Calculated properties

r2SCAN+U run on FeO [I-4m2] finished: shear modulus = 29 GPa, modulus of elasticity = 80 GPa; vs experiment: FeO (cubic, Fm-3m): shear modulus = 46.8 GPa (single crystal, isotropic average, zero-pressure intercept of linear fit below 4.7 GPa, GHz ultrasonic interferometry)
r2SCAN meta-GGA run on K₂SnO₃ [Pnma] finished: shear modulus = 25 GPa, modulus of elasticity = 64 GPa
r2SCAN meta-GGA run on B2 AgZn finished: shear modulus = 27 GPa, modulus of elasticity = 74 GPa
DFT-LDA run on Sc₄HfN₄ [I4/m] finished: shear modulus = 136 GPa, modulus of elasticity = 331 GPa
r2SCAN meta-GGA run on Hf2Mo2C3 [C2/m] finished: shear modulus = 129 GPa, modulus of elasticity = 325 GPa
r2SCAN meta-GGA run on ScTaB₃ [Cmcm] finished: shear modulus = 223 GPa, modulus of elasticity = 511 GPa
r2SCAN+rVV10 run on Ti₃Se₃S [Cm] finished: shear modulus = 50 GPa, modulus of elasticity = 123 GPa
r2SCAN+D4 run on BiScTe₃ [R3m] finished: shear modulus = 19 GPa, modulus of elasticity = 47 GPa